Computed values

Li2PdBr6 (lithium palladium bromide) in P-31m, No. 162, ultrathin sheet, 3 ML | HSE06+D3 | cleavage energy 0.15 J/m²
LiCoSO4F in P-1, No. 2, substitutional iron on the cobalt site (site 1 of 2), 1 out of 4 | HSE (remark: doubtful) | calculated widest gap near the Fermi level 3.365 eV
Pb4SSe2Te in P4/mmm, No. 123 | GGA-PBEsol | elastic constant C44 15.47 GPa | Poisson's ratio (Hill average) 0.270 | longitudinal speed of sound in a polycrystal 3.301 km/s | transverse speed of sound in a polycrystal 1.853 km/s | elastic Debye temperature 199.8 K
intermetallic Nb2Sn in I4/mmm, No. 139, (001) slab, t_film = 13.6 Å | r²SCAN | density of states within about 0.2 eV of the Fermi level 0.901 states/eV per atom
Zr2TiPd5 in I4/mmm | HSE (remark: doubtful: it includes the strain energy of another functional's geometry) | energy of mixing from Ti3Pd5 and Zr3Pd5 in the P4/mmm structure 5.649 meV/atom
CaInAlS4 (calcium indium aluminum sulfide) in Cmcm, No. 63, neutral indium on the aluminum site, supercell size: 28 atoms, reference: pure elements | r²SCAN | formation energy 1.46 eV
CdZnSSe in Pmn21, Cl substituting for Se, 1 in 8 | GGA-PBEsol | substitution energy 0.87 eV
Nb2Cr3Al in R-3m, Cd substituting for Al, 1 in 4 | r²SCAN | density of states within about 0.4 eV of the Fermi level 0.641 states/eV per atom
intermetallic NiCu3 in R-3m, No. 166, substitutional gold on the copper site (site 3 of 4), 16.7% Au doping | r²SCAN | lattice constant a 2.609 Å | lattice constant c 49.61 Å | mean distance from the doped site to its 12 nearest neighbours 2.693 Å | change in volume per atom 9.500 %
intermetallic CaPd2Au4 in I4/mmm, No. 139 | DFT-LDA | density of states within about 0.4 eV of the Fermi level 0.398 states/eV per atom
Rb2Pt4SeS5 in Cm, No. 8 | PET-OMat-S+D3(BJ) (machine-learned potential) | formation energy -0.70 eV per atom
ordered In0.5Al0.5P in I-42d, No. 122, (110) slab, t_film = 6.0 Å | N12 | electron affinity 4.77 eV